DFT results

With HSEsol, we obtain for CsLuSiS4 (P212121) a cell volume per atom of 25.8 Å3/atom.
With DFT-r2SCAN, we obtain for BaPdTe (P6₃/mmc) a cell volume per atom of 29.4 Å3/atom.